r2SCAN predicts that an O atom (bonded to 1 In, 1 Ga and 1 Zn; 2.95 Å from the defect) at an O vacancy holding one H (charge +1; as H on metal; the missing O was bonded to 3 In; nearest metals In at 2.0 Å, In at 2.1 Å, In at 2.3 Å, Zn at 3.1 Å and In at 3.1 Å) in a-InGaZnO4 (remark: not checked against measurements; a learned potential made the glass; without the cell's charged background, about 0.2 eV higher per unit of positive charge; with the core hole its sign may differ) has an initial-state O 1s binding-energy shift (relative to its element's mean in the defect-free film) of 0.01 eV and an initial-state O 1s binding-energy shift (relative to the same atom without the defect) of 0.01 eV. HSE06-D3//r2SCAN+rVV10 predicts that HexSH adsorbed on hydroxylated α-Al2O3(0001), with 15.3 bridging OH per nm² (coverage 0.73 per nm², intact) (remark: not checked against measurements) has an adsorption energy (negative if bound) of -0.91 eV. r2SCAN gives a lithium-site vacancy in cubic Al3Li [Pm-3m] (remark: this method missed its lab check on diffusion in compounds; a lower path may exist) a migration barrier of 1.34 eV and an activation energy of diffusion, formation plus migration (stoichiometric crystal at 300 °C) of 1.96 eV. transition-state theory on r2SCAN+rVV10 predicts that the reaction Ru(EtCp)2 → Ru(EtCp)* + EtCp* (Ru(EtCp)2 = bis(ethylcyclopentadienyl)ruthenium) at a full inhibitor layer of ethanol (bound by EtOH → C2H5O* + ½ H2; 5.9 per nm²), less one molecule per cell, on clean molybdenum (110) surface (in-plane cell area 1.54 nm², pressure of the gas 10 Pa) (remark: not checked against measurements; a product has no bond to the surface, and might desorb; a spectator ligand has slipped on or left its metal; from a constrained structure, not a true saddle; the product can fall back, so it assumes a further step that takes 1 s; the reference layer relaxed to a lower form; the top may be a constrained point on the way into the layer; with estimated vibrations) has a log10 of the net rate per site in s⁻¹, ignoring competing reactions (150 °C) of -19.4, a log10 of the net rate per site in s⁻¹, ignoring competing reactions (250 °C) of -18.1 and a log10 of the net rate per site in s⁻¹, ignoring competing reactions (350 °C) of -17.5. HSE06 predicts that scandium replacing gallium in ZB gallium arsenide has a distance from the Sc atom to its nearest neighbour, As (charge 0) of 2.55 Å and a displacement of the Sc atom from the lattice site (charge 0) of 0.13 Å. RPBE//rev-vdW-DF2 gives the reaction (CH3)2NNH2* → N(CH3)2* + NH2* on Ir(111) precovered with 9.7 F per nm² (1.03 nm² cell) (remark: the barrier may be too low, as DFT didn't follow the whole path; any barrier to entering the layer is left out) an energy of the transition state relative to the gas-phase reactant of -1.30 eV. scalar-relativistic ωB97M-V gives an isolated neutral He–N atom pair (lowest state found, E(AB) − E(A) − E(B)) (remark: not checked against measurements) an interaction energy (2 Å apart) of 0.259 eV, an interaction energy (2.2 Å apart) of 0.116 eV, an interaction energy (2.4 Å apart) of 0.051 eV and an interaction energy (2.6 Å apart) of 0.021 eV. PBEsol on HSE06 geometries gives the aluminum-gold pair (Al(Si)–Au(Si)) in silicon-I (charge +1, spin 1/2, about Cs symmetry, nucleus: Si with 4 Si at 2.35 to 2.36 Å, 3.77 Å from the atom with the most spin) (remark: the isotropic part lacks core polarization) an isotropic ²⁹Si hyperfine coupling a of -7.92 MHz and an axial ²⁹Si hyperfine coupling b (A∥ = a + 2b) of -2.75 MHz. LAK on r2SCAN geometries predicts that an O atom (bonded to 2 Ga and 1 Zn at 1.90 to 1.98 Å) in amorphous InGaZnO_x (In/Ga/Zn molar ratio 1/3/2) (pristine structure from quench run 1) (remark: such values missed their lab check; a learned potential made the glass) has a quadrupole coupling C_Q of ¹⁷O of 4.42 MHz. PBEsol on r2SCAN+rVV10 geometries predicts that rock-salt MgO with 2 Be for Mg in 16 formula units (one quasi-random cell, (111) film clamped to the lattice of NbN, space group P1, pseudocubic axes a ≤ b ≤ c) (remark: not checked against measurements) has a mean Born effective charge of Be along a of 1.78 e, a mean Born effective charge of Be along b of 1.79 e, a mean Born effective charge of Be along c of 1.82 e, a mean Born effective charge of Mg along a of 2.00 e, a mean Born effective charge of Mg along b of 2.00 e and a mean Born effective charge of Mg along c of 2.00 e. HSE06 predicts that interstitial H next to interstitial H in Cu2O [Pn-3m] (in its lowest form at each charge) (remark: not checked against measurements) has a relaxation volume (charge 0) of 15.9 Å³, a slope of the formation energy with tensile biaxial strain in the (001) plane (charge 0, minimum over orientations) of -63 meV/%, a slope of the formation energy with tensile biaxial strain in the (001) plane (charge 0, maximum over orientations) of 21 meV/%, a slope of the formation energy with tensile strain under uniaxial stress along [110] (charge 0, minimum over orientations) of -52 meV/% and a slope of the formation energy with tensile strain under uniaxial stress along [110] (charge 0, maximum over orientations) of 24 meV/%. HSE06-D3(BJ)//r2SCAN+rVV10 predicts that an inhibitor layer of (dimethylamino)trimethylsilane (bound by SiMe3(NMe2) + H* → SiC3H9* + C2H7N) on a-Si2N2O with NH2, OH and NH surface densities of 1.7, 3.4 and 3.4 nm⁻² (simulation cell cross-section 1.18 nm²) (remark: r2SCAN+rVV10 missed its lab check on layers' densities and losses; one patch of a glass that a learned potential made; the slab has a lower form) has a saturation coverage (until sites run out or further molecules gain over 0.6 eV less than the first) of 2.5 molecules per nm². r2SCAN on r2SCAN+rVV10 geometries gives one HCl molecule in Si4O5N2 (amorphous) (bottleneck geometry for a single cell: centre to nearest atom of the empty glass 2.14 Å, ring composition 7 Si, 3 N and 4 O, shortest guest–glass separation H···O 1.55 Å) (remark: not checked against measurements; a learned potential made the glass; for the intact gas, which may also react with the glass; a lower path may be missing; the top is approximate, as no saddle converged) a barrier to permeation (highest point of the easiest path through the glass, relative to the free gas) of 3.07 eV and a barrier to diffusion (highest point of the easiest path through the glass, relative to the lowest site) of 2.96 eV. transition-state theory on optB88-vdW//r2SCAN+rVV10 gives the reaction SiH2I2 → SiH2I* + I* at a full inhibitor layer of butanethiol (bound by BuSH → C4H9S* + ½ H2; 5.6 per nm²), less one molecule per cell, on pristine (100) surface of TiN (in-plane cell area 1.78 nm², pressure of the gas 10 Pa) (remark: not checked against measurements; from a constrained structure, not a true saddle; the product can fall back, so it assumes a further step that takes 1 s; the reference layer relaxed to a lower form; the top may be a constrained point on the way into the layer; with estimated vibrations) a log10 of the net rate per site in s⁻¹, ignoring competing reactions (250 °C) of -8.0, a log10 of the net rate per site in s⁻¹, ignoring competing reactions (400 °C) of -9.1 and a log10 of the net rate per site in s⁻¹, ignoring competing reactions (550 °C) of -9.8. LDA gives wurtzite Al0.75Sc0.25N with 8.33% B on the cation sublattice ((0001) film, 0% epitaxial strain, one Al32Sc12B4N48 SQS supercell) (remark: not checked against measurements) a static permittivity perpendicular to c (at fixed strain) of 10.25 and a static permittivity along c (at fixed strain) of 12.81. ωB97M-V/SMD//B3LYP-D4 with 12 explicit outer waters predicts that the aqueous equilibrium [TiCl(H2O)5]²⁺ + Cl⁻ ⇌ [TiCl2(H2O)4]⁺ + H2O (remark: this method missed its lab check; the method's mean absolute error on like measurements is 1.8 log units) has a log10 of the binding constant at 25 °C of -1.5 and a standard Gibbs energy of reaction at 25 °C of 8.8 kJ/mol. PBEsol predicts that a molybdenum film strained to the in-plane lattice constant of bare, tungsten-terminated WC(0001) (remark: the same calculation in r2SCAN+rVV10 missed its lab check on wetting) has an energy per atom to add monolayer 1 from the unstrained bulk metal (negative if it wets) of 0.43 eV, an energy per atom to add monolayer 2 from the unstrained bulk metal of 0.05 eV, an energy per atom to add monolayer 3 from the unstrained bulk metal of 0.33 eV, a change in surface energy from the first monolayer, against the bulk metal of 0.94 J/m² and a binding energy per atom of the first monolayer against free atoms (positive if bound) of 6.69 eV. r2SCAN + a Boltzmann size-effect model predicts that Sc2RuIn [P4/mmm] (averaged over orientations, single crystal with fully diffuse surfaces) (remark: not checked against measurements; its bulk resistivity comes from a calculation that missed its lab check) has a square-wire resistivity at 295 K (5 nm wide) of 58.3 μΩ cm, a square-wire resistivity at 295 K (10 nm wide) of 36.2 μΩ cm, a square-wire resistivity at 295 K (20 nm wide) of 25.1 μΩ cm and a square-wire resistivity at 295 K (50 nm wide) of 18.6 μΩ cm. rev-vdW-DF2 predicts that an adlayer of atomic Mo on Mo/N-terminated β-Mo2N(001) (cell cross-section 1.08 nm^2) (remark: lies above a mixture of thinner and denser layers in rev-vdW-DF2) has a work function (16.7 per nm²) of 3.38 eV and a mean Bader charge per adsorbate (16.7 per nm²) of 0.09 e. r2SCAN predicts that a Zn atom (bonded to 5 O; 3.98 Å from the defect) at an O vacancy holding two H (charge +2; as one H on metal and a hydroxyl; the missing O was bonded to 3 In and 1 Zn; nearest metals In at 2.0 Å, In at 2.5 Å, In at 2.6 Å, Zn at 2.6 Å and In at 3.6 Å) in amorphous InGaZnO_x (In/Ga/Zn molar ratio 5/1/3) (remark: not checked against measurements; a learned potential made the glass; without the cell's charged background, about 0.2 eV higher per unit of positive charge; with the core hole its sign may differ) has an initial-state Zn 1s binding-energy shift (relative to its element's mean in the defect-free film) of 0.13 eV and an initial-state Zn 1s binding-energy shift (relative to the same atom without the defect) of 0.15 eV. r2SCAN+rVV10//rev-vdW-DF2 gives CH3NHCCH2 adsorbed on the Co(0001) surface (remark: the same calculation in rev-vdW-DF2 missed its lab check) a formation energy (against CH4(g), NH3(g) and H2(g)) of 2.99 eV. rev-vdW-DF2 gives the surface reaction CH3C(CH)C(CH3)CHO(ads) + O(ads) → CH3C(C)C(CH3)CHO(ads) + OH(ads) on Ru(10-15) (remark: not checked against measurements) a reaction energy (each species adsorbed separately) of -0.27 eV. B3LYP-D4/C-PCM gives the aqueous cleavage of the Si-N bond of Si(NH2)2(OH)-NHSiH3 (a cluster model of silicon nitride) by HF with H3PO4 (3 further explicit waters, etchant at 1 mol/L, its parts already together, associative path) (remark: this method missed its lab check; the vibrations don't confirm a saddle; probably overstates the barrier, as another protonated group would leave first; ωB97M-V's Si-N barriers are far below those from measured etch rates) a Gibbs energy rise at 25 °C (between the two points that set ωB97M-V's barrier) of 41.8 kJ/mol. HSE06-D3(BJ)//r2SCAN+rVV10 gives the reaction O-H* + GaMe3 → O-GaMe2* + CH4 (first ligand exchange) on hydroxylated monoclinic ZrO2(-111), with 2.3 terminal OH, 2.3 bridging OH and 2.3 H2O per nm² (periodic surface cell, 1.33 nm²) (remark: r2SCAN+rVV10 missed its lab check on barriers; other bonds change too) an activation barrier (from the adsorbed state) of 0.76 eV and an overall barrier (largest rise from any state to a later one, desorption included) of 0.76 eV. HISS predicts that V_O near the interface of orthorhombic Hf0.5Zr0.5O2 with its (100) face on amorphous SiO2 (0.3 Å into the orthorhombic Hf0.5Zr0.5O2 from interface 1, at a site bonded to 1 Hf + 1 Si + 1 Zr) (remark: one site in one model; shallow levels aren't counted) has a stable charge with the Fermi level at the VBM of orthorhombic Hf0.5Zr0.5O2 of 2 e and a stable charge with the Fermi level at the CBM of orthorhombic Hf0.5Zr0.5O2 of -2 e. scalar-relativistic r2SCAN gives an isolated neutral N–Tc atom pair (for the lowest-energy unrestricted determinant found) an expectation value of S² (0.15 Å apart) of 2.00, an expectation value of S² (0.2 Å apart) of 0.00, an expectation value of S² (0.25 Å apart) of 0.00, an expectation value of S² (0.3 Å apart) of 0.00, an expectation value of S² (0.35 Å apart) of 0.00 and an expectation value of S² (0.4 Å apart) of 0.00. scalar-relativistic PBE0 predicts that an isolated neutral H–Hf atom pair (lowest state found, E(AB) − E(A) − E(B)) (remark: not checked against measurements) has an interaction energy (0.3 Å apart) of 488.2 eV, an interaction energy (0.35 Å apart) of 333.6 eV and an interaction energy (0.4 Å apart) of 236.3 eV. DD-PBE0 predicts that O-site F in amorphous In-Ga mixed oxide ([In]:[Ga] = 1:2) (remark: a learned potential made the glass; not checked against measurements) has a standard deviation over sites of the reaction energy of filling the O vacancy (from ½F2, charge 0 when empty and +1 when filled, Fermi level at the conduction band minimum) of 0.50 eV and a standard deviation over sites of the reaction energy of filling the O vacancy (from ½F2, charge +2 when empty and +1 when filled, Fermi level at the conduction band minimum) of 0.68 eV. RPBE//rev-vdW-DF2 gives CH3CHCHC on the Al/Rh-terminated (110) surface of RhAl (remark: the same calculation in rev-vdW-DF2 missed its lab check) a formation energy (against CH4(g) and H2(g)) of 5.56 eV. r2SCAN-D4//PBE0-D3(BJ) predicts that the gas-phase reaction NbCl5(PH3) → NbCl5 + PH3 (remark: not checked against measurements) has a bond dissociation enthalpy at 298 K of 53.0 kJ/mol. r2SCAN + harmonic transition-state theory predicts that diffusion of interstitial chlorine in cubic rhodium [Fm-3m] (exposed to Cl2 at 1 bar, extrapolated from infinite dilution, ignoring compound formation) (remark: not checked against measurements; the small cell strains the interstitial, raising its energy; the small cell strains the saddle, raising its energy) has a log10 of the permeability in atoms/(m s) (100 °C) of -72.0, a log10 of the permeability in atoms/(m s) (400 °C) of -32.1 and a log10 of the permeability in atoms/(m s) (800 °C) of -13.6. transition-state theory on r2SCAN+rVV10 predicts that the reaction Ru(tmm)(CO)3 → Ru(tmm)(CO)2* + CO (Ru(tmm)(CO)3 = tricarbonyl(trimethylenemethane)ruthenium) at a full inhibitor layer of benzenethiol (bound by PhSH + NH2* → C6H5S* + NH3; 3.4 per nm²), less one molecule per cell, on amorphous Si3N4 film surface with NH2 and NH site densities of 4.3 and 4.3 nm⁻², respectively (in-plane cell area 1.16 nm², pressure of the gas 10 Pa) (remark: not checked against measurements; an unconfirmed saddle; its edge-sharing tetrahedra may be unusually reactive; one patch of a glass that a learned potential made; the slab has a lower form; with estimated vibrations) has a log10 of the prefactor of the reaction from the adsorbed state in s⁻¹ (250 °C) of 13.5 and a log10 of the rate constant of the reaction from the adsorbed state in s⁻¹ (250 °C) of -7.5.